Simulation summary

With harmonic transition-state theory on RPBE//rev-vdW-DF2, we obtain for the reaction SiCl₄* → SiCl₃* + Cl* on Si-terminated Mo₃Si(110) precovered with 4.4 Cl per nm² (1.35 nm² cell) (remark: DFT didn't follow the whole path; the reactant is unbound in this method, so this means little) a log10 k_fwd (s⁻¹) at 200 °C of 5.8, a log10 k_fwd (s⁻¹) at 300 °C of 6.9 and a log10 k_fwd (s⁻¹) at 400 °C of 7.6. Calculations on an In atom (bonded to 6 O; 2.50 Å from the defect) at interstitial H (charge +1; as a hydroxyl; nearest metals Zn at 2.3 Å, In at 2.5 Å, In at 2.5 Å, In at 2.7 Å and In at 2.8 Å) in amorphous ternary oxide containing indium and zinc in a mole ratio of 1 to 3 with r2SCAN (remark: such values missed their lab check, which had only other elements; a learned potential made the glass) yield a ¹¹⁵In NMR quadrupolar coupling parameter C_Q of 151 MHz and an electric field gradient asymmetry parameter of 0.24.